DFT results

When the reaction CoH(PF3)4* → CoH(PF3)3* + PF3* on Co/Si-terminated CoSi(100) precovered with 14.1 Si per nm² (1.56 nm² cell) is calculated with harmonic transition-state theory on rev-vdW-DF2 (remark: this method missed its lab check on clean surfaces' barriers; may be too fast, as any rise to the separated fragments isn't counted), the 200 °C forward rate constant, log10(k/s⁻¹) is -1.4, the 300 °C forward rate constant, log10(k/s⁻¹) is 0.8, the 400 °C forward rate constant, log10(k/s⁻¹) is 2.4 and the base-10 logarithm of the reactive sticking coefficient at 300 °C is -11.5.